(0001) rhombohedral ordered Hf0.25Zr0.75Ru surface (space group R-3m, rhombohedral), Zr termination above Ru, Zr, Ru and Hf and, on the other side, Ru termination above Zr, Ru and Hf by r2SCAN meta-GGA => averaged surface energy E_surf 2.61 J/m^2, average tensile surface stress (τ_11 + τ_22)/2 2.7 N/m